At the r2SCAN+rVV10 level, a free-standing (001) slab of polar orthorhombic (Pca21) Hf₀.₅Zr₀.₅O₂ with 8 cation layers (polar axis c, Hf and Zr in alternate planes, with 2 H2O taken up on each face and 1 × (H⁺ taken off on the positive face and H⁺ added on the negative face) per 26 Å² cell) (remark: not checked against measurements) shows a mean bond length in cation layer 7 (counted from the polarization's positive face) of 2.139 Å and a mean bond length in cation layer 8 (counted from the polarization's positive face) of 2.138 Å.

According to r2SCAN+rVV10, a free-standing (011) slab of polar orthorhombic (Pca21) HfO₂ with 8 cation layers (polar axis c, at -1.5% biaxial strain, bare, faces named by its polarization as cut) (remark: not checked against measurements; the film left that phase as it relaxed, and what it became depends on the search) has a mean bond length in cation layer 7 (counted from the polarization's positive face) of 2.123 Å and a mean bond length in cation layer 8 (counted from the polarization's positive face) of 2.097 Å.